## Ba₂Cl₆Cu (I4/mmm)
r²SCAN results
E_form: -2.14 eV per atom

## Fe₂MnSi₃ (Cmmm)
GGA-PBEsol results
E_form: -0.39 eV per atom

## GeIn₂S (Pmn2₁)
r²SCAN results
E_form: -0.30 eV per atom

## AsNa₉Te₃ (Pm3̄m)
PET-OMat-S (machine-learned potential) results
E_form: -0.76 eV per atom

## C₄H₉NO₂Te (P1̄)
r2SCAN+D3(BJ) results
E_form: -0.37 eV per atom

## TiCrNb2C4 (C2/m)
MS1 results
remark: doubtful: it includes the strain energy of another functional's geometry
E_form: -0.43 eV per atom

## YbCoIn5 (P4/mmm)
SCAN+rVV10 results
remark: doubtful: it includes the strain energy of another functional's geometry
E_form: -0.33 eV per atom

## Mo₅SSe₄Te₅ (P3m1)
N12 results
remark: doubtful: it includes the strain energy of another functional's geometry
E_form: -0.33 eV per atom

## Ti2ZrMoS8 (P2/m)
SevenNet-l3i5 (machine-learned potential) results
remark: doubtful: it includes the strain energy of another functional's geometry
E_form: -1.13 eV per atom

## CdMg₂Te₄Zn (Pmm2)
PET-OMat-S (machine-learned potential) results
E_form: -0.67 eV per atom

## Ir₄MnNb₅ (P4/mmm)
LDA results
remark: doubtful: it includes the strain energy of another functional's geometry
E_form: -0.40 eV per atom

## CrCu₂ (I4/mmm)
rev-vdW-DF2 results
remark: doubtful: it includes the strain energy of another functional's geometry
E_form: 0.36 eV per atom